Ta3Re7 (P3m1)
functional: PBEsol
remark: doubtful: the average over energy may be far from the value at the Fermi level itself, and can even change the other way
density of states within about 0.2 eV of the Fermi level: 0.920 states/eV per atom

silicon carbide (SiC) (P-6m2)
functional: SCAN
calculated band gap: 0.84 eV
observed: SiC (6H, P63mc): band gap = 3.0 eV (298 K)

MnFe2CoB2 (Cm), +1.6% biaxial strain in the (001) plane
functional: PBE
volume: 9.0 Å³/atom

HfNbN2 (C2/m)
functional: PET-OMat-S (machine-learned potential)
volume: 11.3 Å³/atom

Y3AlN4 (R-3m), in the Sc3AlN4 lattice
functional: PBEsol
remark: without LO-TO splitting
highest zone-center phonon: 741 cm-1

ordered Ge1.5Si1.5N4 (P-6), +2% biaxial strain in (0001), no Poisson relaxation
functional: HSE06@PBE
calculated band gap: 4.22 eV

Ga2AlBN4 (Pm)
functional: LDA
remark: doubtful
hole mass (harmonic mean over directions): 0.565 m_e

IrRhAl6 (P-6m2)
functional: r2SCAN+SOC
density of states within about 0.2 eV of the Fermi level: 0.256 states/eV per atom